Simulation summary

compound  system  functional  remark  result
Pa-3 PdSb2(100) on Imma SiB3(100)  -  r2SCAN+rVV10  -  d_min (film–substrate) 2.22 Å; interfacial dipole energy -0.42 eV
P21/m HfS3(001) on R-3c Al2O3(01-12)  -  r2SCAN+rVV10 with HSE06 band edges  -  valence-band edge of HfS3 above that of Al2O3 1.25 eV; conduction-band edge of HfS3 above that of Al2O3 -5.01 eV
a-SiO2/largely crystalline HfO2 stack with a dipole layer of 75% Nb/25% Th oxide  -  DFT (r2SCAN)  a learned potential made the glass  shift in threshold voltage -0.131 V; increase in stack thickness 3.297 Å; energy per cation relative to the crystalline oxide 0.071 eV
β-Al0.25In0.25Ga1.5O3/β-In0.25Ga1.75O3 heterojunction grown on β-Ga2O3(−201)  -  a dielectric-dependent hybrid+SOC  this method failed a lab check: barrier for holes  valence-band edge of β-Al0.25In0.25Ga1.5O3 above that of β-In0.25Ga1.75O3 -0.025 eV
tetragonal Ca2ZnN2 (001)/cubic HfO2 (111) interface  -  r2SCAN+rVV10 with HSE06 band edges  -  valence-band edge of Ca2ZnN2 above that of HfO2 3.62 eV; conduction-band edge of Ca2ZnN2 above that of HfO2 -0.22 eV
PbSnO3/LaLuO3 heterojunction grown on PbSnO3(001)  -  a dielectric-dependent hybrid+SOC  this method failed a lab check: barrier for electrons  conduction-band edge of LaLuO3 above that of PbSnO3 3.432 eV
R-3c AlF3(01-12) on P3121 BeF2(10-10)  -  r2SCAN+rVV10  -  separation work 2.15 J/m²; d_min (film–substrate) 1.55 Å; interfacial dipole energy 1.20 eV
Pm-3m PrB6(111) on Fd-3m MgAl2O4(111)  -  r2SCAN+rVV10 with HSE06 band edges  this method failed a lab check: a barrier's change between two metals on one substrate; 4f levels left out  Schottky barrier height for electrons 2.12 eV; Schottky barrier height for holes 5.15 eV
Cl as an interstitial at the interface of In0.25Ga0.75As on GaAs(001)  1.56×10¹⁴ per cm²  DFT (r2SCAN)  -  interstitial energy in the GaAs interior with respect to the main interface site 0.46 eV; energy difference, interfacial interstitial minus principal interface site 0.00 eV; interstitial energy in the In0.25Ga0.75As interior with respect to the main interface site -0.07 eV
CuPd (110) on top of zircon-structured ScPO4 (100)  -  r2SCAN+rVV10 with HSE06 band edges  -  Schottky barrier height for electrons 2.37 eV
film of TaN (10-10) (P-6m2) on cubic In2O3 (110)  -  r2SCAN+rVV10 with HSE06 band edges  this method failed a lab check: a barrier's change between two metals on one substrate  Schottky barrier height for electrons -0.49 eV; Schottky barrier height for holes 3.10 eV
rhombohedral AlF3 (11-20) deposited on single-layer WSe2  -  r2SCAN+rVV10  an idealized interface; this method failed its lab check  inverse areal capacitance of the interface with ions held fixed 16.7 m²/F; additional equivalent oxide thickness (EOT) with clamped ions 5.8 Å